Calculated properties

Q: What does r²SCAN give for the (110) surface of BGO (Bi4Ge3O12)?
A: The specific surface energy is 0.8 J/m².

Q: What does r²SCAN give for the CoIr2Te6 (40-1) surface in C2/m?
A: The specific surface energy is 0.5 J/m².

Q: What does r2SCAN+rVV10 give for the ordered Sc1.5Ga0.5N (10-10) surface in P6_3/mmc?
A: The specific surface energy is 1.6 J/m².

Task: estimate the r²SCAN result for the (10-10) surface of TbNiAl in P-62m (no spin).
Answer: specific surface energy 1.5 J/m²